Computed values

| Crystal | System | Method | Remark | Result |
|---|---|---|---|---|
| freestanding (111)-oriented Hf₀.₅Zr₀.₅O₂ thin film 8 cation layers thick, cut from the ferroelectric orthorhombic Pca2_1 phase | polar axis c, Hf and Zr in alternate planes, in-plane lattice relaxed, with areas as cut, bare | r²SCAN+rVV10 | not checked against measurements | CN_eff (cation layer 7 from the polarization's positive face) 6.7; CN_eff (cation layer 8 from the polarization's positive face) 5.7 |
| freestanding (011)-oriented ZrO₂ thin film 8 cation layers thick, cut from the ferroelectric orthorhombic Pca2_1 phase | polar axis c, with 1 × (Cl⁻ added on the positive face and H⁺ added on the negative face) per 38 Å² cell | r²SCAN+rVV10 | not checked against measurements | CN_eff (cation layer 7 from the polarization's positive face) 6.8; CN_eff (cation layer 8 from the polarization's positive face) 5.3 |
| freestanding (011)-oriented HfO₂ thin film 7 cation layers thick, cut from the ferroelectric orthorhombic Pca2_1 phase | polar axis c, bare | r²SCAN+rVV10 | not checked against measurements; it may have no barrier to the lower form; only metastable | CN_eff (cation layer 7 from the polarization's positive face) 5.3 |